Simulation summary

freestanding anatase (I41/amd) TiO₂ (101) slab with 4 cation layers, 2×1 cell, with 4 H2O taken up on each face per 39 Å² cell
functional: LDA on r2SCAN+rVV10 geometries
remark: not checked against measurements; these methods wrongly put other TiO2 phases below rutile
energy with respect to bulk rutile (P42/mnm) and gas-phase H₂O at 0 K: -400.3 meV per cation
E_bulk(parent crystal) − E_bulk(rutile, P42/mnm): -35.8 meV per cation